Simulation summary

At the r²SCAN level, an O atom (bonded to 2 In and 2 Zn; 2.60 Å from the defect) at an O vacancy holding two H (charge 0; as two H on metals; the missing O was bonded to 4 In; nearest metals In at 2.1 Å, In at 2.3 Å, In at 2.4 Å, In at 2.8 Å and Zn at 3.7 Å) in indium zinc oxide (amorphous, 2 In per 1 Zn) (remark: not checked against measurements; a learned potential made the glass; with the core hole its sign may differ) shows an initial-state O 1s binding energy relative to the average for oxygen in the defect-free film of 0.04 eV and an initial-state O 1s core-level shift (CLS) from the same atom's binding energy in the pristine structure of 0.31 eV. According to r2SCAN+rVV10, a C atom (bonded to O and Mo, and to O of the surface) of intact adsorbed Mo(CO)6 on clean MgO(100) (coverage 0.71 per nm²) (remark: a bond of the surface opens) has a d(C–O) of 1.41 Å, a d(C–Mo) of 2.29 Å, an adsorbate–surface C–O bond length of 1.24 Å and a vertical offset Δz from the highest non-H atom of the pre-adsorption surface of 1.7 Å. At the r2SCAN+rVV10//rev-vdW-DF2 level, PF2* → PF* + F* on Al/Ru-terminated RuAl(110) (remark: not checked against measurements; the slab's lower magnetic state isn't used) shows a ΔE of reaction with adsorbates at infinite separation of -0.06 eV. According to rev-vdW-DF2, SiFI2* → SiI2* + F* on Si/Ti-terminated Ti5Si3(0001) (remark: not checked against measurements; the program warned about an electronic state) has a ΔE of reaction with adsorbates at infinite separation of -1.24 eV. According to HSE06 ΔSCF on r2SCAN geometries, Ca_Al–F_O in alpha-alumina (charge 0, atom: O with 3 Al at 1.78 to 1.92 Å and 1 Ca at 2.06 Å, 2.1 Å from the defect) (remark: such values missed their lab check) has an O 1s core-level binding energy shift from the defect-free crystal of -0.70 eV. At the r2SCAN+rVV10 level, the ligand transfer F* + AlCl(CH3)2 → CH3* + AlFCl(CH3), which hands CH3 to a top Hf atom (originally bonded to 6 F; already with 2 CH3 in place of as many F) on HfF4(100) (1.52 nm² cell) (remark: not checked against measurements; other bonds change too; the product has a lower form) shows an energy change of reaction, separated reactants to products after desorption of 1.65 eV and a desorption energy of the volatile product of 2.35 eV. According to RPBE ΔSCF on r2SCAN+rVV10 geometries, a C atom (in C3H9Si; bonded to 3 H and Si, and to Ru of the surface; one of 2 alike) of the adsorbed product of the step SiMe3(NMe2) → SiMe3* + NMe2* on bare Ru(0001) (coverage 0.99 per nm²) (remark: not checked against measurements; the product may have lower forms) has a core-level C 1s binding-energy shift (relative to C bonded to 3 H and Si in gaseous SiMe3(NMe2), after adding the adsorbate-free surface's work function) of -0.99 eV. According to RPBE//rev-vdW-DF2, (CH3)3CNH2 on Ir(111) with 2.5 Me-amd nm⁻² preadsorbed (1.61 nm² cell, Me-amd: N,N'-dimethylacetamidinate) (remark: the same calculation in rev-vdW-DF2 missed its lab check on clean surfaces) has an energy of adsorption (negative = exothermic) of 0.89 eV. According to ωB97M-V/C-PCM//B3LYP-D4 with no outer waters, the aqueous equilibrium [Bi(C2H8NO)(OH)(H2O)5]³⁺ + C2H7NO ⇌ [Bi(C2H6NO)(C2H8NO)(H2O)4]³⁺ + 2 H2O (ligand, in any protonation state: ethanolamine) (remark: the same calculation in ωB97M-V/SMD missed its lab check) has a binding constant expressed as log10 K at 25 °C of 11.1. At the r2SCAN+rVV10 level, a freestanding 2H-phase WS2 monolayer with one S atom replaced by P under 4% in-plane biaxial tension (remark: such values missed their lab check) shows an E(−1/0) - E_VBM of 0.48 eV, an E_CBM - E(−1/0) of 0.54 eV and a defect level ε(0/-1) with respect to the vacuum level of -5.21 eV. At the harmonic transition-state theory on r2SCAN+rVV10//rev-vdW-DF2 level, the reaction MoCp2Cl2* + SiH3* → MoCp2Cl* + SiH3Cl* on Mo(110) (remark: the same calculation in rev-vdW-DF2 missed its lab check on barriers; an adsorbate's ring lies on the surface, and has nearly left its metal; the barrier may be far too high, as the path may not begin at the reactant's lowest pose; only an estimate, as no saddle converged) shows a log10 of the reverse rate coefficient in s⁻¹ per surface site at 300 °C, for unit coverages of the reacting species of -22.4. At the ωB97X-D3(BJ) level, an intermediate of the gas-phase ligand exchange Hf(N(CH3)2)4 + AlI3 → Hf(N(CH3)2)3I + Al(N(CH3)2)I2 (singlet, with both the old and the new bonds, off the path) shows a d(Hf–N) for the bond broken by the reaction of 2.27 Å, a bond order (Mayer) of the Hf–N bond broken on going from reactants to products of 0.52, a d(Al–I) for the bond broken by the reaction of 2.53 Å, a bond order (Mayer) of the Al–I bond broken on going from reactants to products of 0.86, a Hf–I distance (bond formed in the reaction) of 3.09 Å and a Hf-I Mayer bond order (bond formed by the reaction) of 0.46. According to r²SCAN, Si (P63/mmc) (hexagonal-diamond structure, in tension along [0001], other stresses relaxed) has a smallest Christoffel matrix eigenvalue ρv² over all directions at 15% tensile strain of 32.1 GPa. At the HSE06 on r2SCAN geometries level, a Ga atom (bonded to 5 O; 3.98 Å from the defect) at interstitial H (charge -1; as H on metal; nearest metals Ga at 1.6 Å, Ga at 1.8 Å, Ga at 3.3 Å, Ga at 3.3 Å and Ga at 3.4 Å) in Ga2O3 in the amorphous phase (remark: such values missed their lab check; a learned potential made the glass; usually not the lowest form at this charge) shows a ⁷¹Ga quadrupole coupling constant (C_Q) of -23.8 MHz. According to r²SCAN, Si-doped Zn2SnO4 (P4122) with 3.12% of the Zn sites substituted (7.7×10²⁰ cm⁻³) (periodic array of neutral dopants, site beside 4 O, at the undoped r2SCAN lattice, a competing form, moved to the site beside 6 O, site symmetry 2) (remark: not checked against measurements) has an energy relative to the favored configuration with site symmetry 2 of 0.11 eV, an average bond length around Si of 1.840 Å, a shortest distance from Si to an atom in its first coordination shell of 1.796 Å, a maximum Si–ligand bond length of 1.894 Å and a Si off-center displacement of 0.08 Å. At the HSE level, W_Hf in ferroelectric orthorhombic hafnium oxide (charge 0, spin 1, about C1 symmetry, nucleus: Hf with 7 O at 2.04 to 2.25 Å, 3.51 Å from the atom with the most spin) (remark: hardly checked against measurements for such a metal; the electron may be partly the host's own; the isotropic part lacks core polarization) shows a ¹⁷⁷Hf HFC principal value A_ii (lowest in magnitude) of 5.13 MHz, an intermediate-magnitude principal value of the ¹⁷⁷Hf hyperfine tensor of 5.40 MHz and a ¹⁷⁷Hf A-tensor eigenvalue of largest magnitude of 6.28 MHz. According to r2SCAN+rVV10//rev-vdW-DF2, the reaction Co(acac)2* → Co(acac)* + acac* on Co/Si-terminated CoSi2(110) (acac: acetylacetonate) (remark: this method puts whole depositions too far uphill; may be bound too weakly, as this method favours another spin) has a ΔE of reaction with adsorbates at infinite separation of -1.48 eV. According to LDA on r2SCAN+rVV10 geometries, a free-standing (001) film of 6 cation layers cut from monoclinic (P21/c) Hf0.5Zr0.5O2 (Hf and Zr in alternate planes, 2×1 cell, bare, doped with 2 Sm for Hf and 1 O vacancy per 53 Å² cell, dopants in the second cation layer at the face with the lower vacuum level before doping) (remark: not checked against measurements) has a Sm doping energy relative to bixbyite Sm2O3 as reactant and monoclinic HfO2 as product of 0.423 eV per Sm and a change with doping in E_vac(high) − E_vac(low), with high and low denoting the faces as ranked before doping of 0.63 eV. According to r²SCAN, Ir_Ga in zinc-blende gallium phosphide (F-43m) (charge +2, atom: Ga with 4 P at 2.35 to 2.43 Å, 3.9 Å from the defect) has a ground-state partial charge on gallium from Bader analysis of 0.78 e and a defect-induced change in the Bader charge on gallium of -0.02 e. At the HSE06-D3(BJ)//r2SCAN+rVV10 level, the reaction Sn* + 4 F* + PMe3(g) → Sn vacancy + SnF4(PMe3)(g) at a top Sn atom (originally bonded to 5 O and 1 F) on fluorinated rutile SnO2(110), with 9.3 F per nm² (1.29 nm² cell) (remark: not checked against measurements; sensitive to the slab's thickness) shows an overall energy of reaction per atom etched of 4.23 eV. According to rev-vdW-DF2, an interstitial Cl atom in the subsurface layers of the Co/Si-terminated CoSi(100) slab (1.3 Cl atoms/nm², most stable site 2.15 to 4.3 Å deep) (remark: this method missed its lab check on pure metals; the clean slab may be magnetic; metastable, as a structure with a displaced host atom lies over 1 eV lower) has an absorption energy of chlorine with respect to gaseous HCl minus half a molecule of H2 (negative values are exothermic) of 8.25 eV. According to RPBE//rev-vdW-DF2, CH2OH adsorbed on Rh(111) precovered with 1.9 (EtCp) per nm² (1.57 nm² cell) (remark: the same calculation in rev-vdW-DF2 missed its lab check on clean surfaces; the clean surface's cell may differ in width) has an adsorption energy relative to that on the clean surface (positive = destabilized) of 0.12 eV. According to optB88-vdW//rev-vdW-DF2, the Rh(CO)2/RhAl(110) adsorption system (Al/Rh-terminated, 5.9 Al(CH3)/nm² preadsorbed) (1.01 nm² cell) (remark: the same calculation in rev-vdW-DF2 missed its lab check on clean surfaces) has an E_form using solid Rh and CH4, H2O and H2 gases as references of 1.93 eV and an adsorption energy relative to that on the clean surface (positive = destabilized) of -0.14 eV. At the RPBE level, H migration in bulk Al (remark: the same calculation in r2SCAN missed its lab check) shows a relative stability of substitutional H (energy above the lowest-energy H state there) of 0.30 eV and a relative stability of the H interstitial (energy above the lowest-energy H state there) of 0.00 eV. According to HSE, an interstitial O2 molecule in amorphous InGaZnO4 (remark: a learned potential made the glass; not checked against measurements; it may sooner change its charge at most sites; a lower hop is often missed; one hop doesn't show how mobile it is; the sites that gave a value needn't be typical) has a standard deviation across sites next to voids of the minimum single-jump diffusion barrier of O2 (q = 0) of 0.81 eV. At the rev-vdW-DF2//r2SCAN+rVV10 level, the etch step (*O)SiF3 + H(g) → *O• + SiHF3(g) (H• breaking the last Si-O back bond, from the Si side; once the site has reacted with 2 HF) on amorphous SiO2 (4.1 F nm⁻²) (at a site where one Si atom starts bonded to F at 1.56, F at 1.57, F at 1.57, O at 1.60 Å, 1.45 nm² cell) (remark: r2SCAN+rVV10 missed its lab check on barriers; one patch of a glass that a learned potential made; one site of one small amorphous model; other bonds change too; semilocal DFT tends to lower or remove radicals' barriers; the surface is metastable, as it has a lower form) shows a ΔE‡ from an intermediate of 1.72 eV, an energy of the transition state relative to the isolated reactants of 1.63 eV, an E_a,rev (from an intermediate) of 1.31 eV and an E_a,overall (largest rise from any state to a later one, incl. desorption) of 2.03 eV. At the HISS + one-dimensional multiphonon theory with HSE06 coupling level, interstitial H next to interstitial O in bixbyite In2O3 (Ia-3) (net spin 1 μB at charge 0 and 0 μB at charge -1) (remark: one charge is never the lowest (negative U); depends on where the coupling is taken; such values missed their lab check badly, and real capture can be far faster) shows a direct multiphonon electron capture cross-section at 300 K, charge state 0 of 2.8e-16 cm². At the r2SCAN with semicore states level, a Ga atom (bonded to 4 O at 1.84 to 1.88 Å) in amorphous In-Ga-Zn-O (In:Ga:Zn = 2:1:3) (defect-free, quenched sample 6) (remark: such values missed their lab check; a learned potential made the glass) shows a ⁷¹Ga quadrupole coupling constant (C_Q) of 9.7 MHz. At the HSE06 on r2SCAN+rVV10 geometries level, t-HfO2:Sr (P42/nmc) with 6.25% Sr on the cation sublattice and 3.12% charge-compensating V_O on the O sublattice (clamped to the polar phase's (111) plane at -2% biaxial strain, in its own lowest orientation, one quasi-random Hf30Sr2O62 cell) (remark: not checked against measurements; the tetragonal cell is distorted, and is tetragonal only on average) shows an E_HOMO − E_HOMO(polar Pca2_1 film), anion-aligned of 0.09 eV and an E_CBM − E_CBM(polar Pca21 film), aligned at the anions of 0.44 eV. At the DD-PBE0 on HSE06 geometries level, N_O–N_O in zirconium silicate (I41/amd) (charge -1, spin 1/2, about C1 symmetry, nucleus: O with 1 Si at 1.62 Å and 2 Zr at 2.21 to 2.24 Å, 2.87 Å from the atom with the most spin) (remark: this charge is never the stable one) shows an isotropic ¹⁷O HFCC of -8.11 MHz, a ¹⁷O dipolar hyperfine coupling T (A∥ = a_iso + 2T) of -2.70 MHz and a N↑ − N↓ in the atom's Voronoi cell of 0.015 electrons. At the HSE06 on r2SCAN geometries level, an O atom (bonded to 2 In and 1 Ga; 1.83 Å from the defect) at interstitial H (charge -1; as a hydroxyl; nearest metals In at 2.4 Å, Zn at 2.4 Å, In at 2.5 Å, Ga at 2.6 Å and In at 3.1 Å) in amorphous In-Ga-Zn-O (In:Ga:Zn = 3:2:1) (remark: such values missed their lab check; a learned potential made the glass; metals trap two of the electrons, and in HSE06 such forms are almost never as stable as charge +1) shows a ¹⁷O quadrupolar coupling constant C_Q of 5.22 MHz. According to DD-r2SCAN, Pd_Ge in argutite (germanium dioxide) (net spin 0 μB at charge 0 and 1 μB at charge -1) has a mass-weighted lattice relaxation ΔQ between the 0 and -1 charge states of 1.23 amu^½ Å and a maximum atomic displacement between charge states 0 and -1 of 0.13 Å.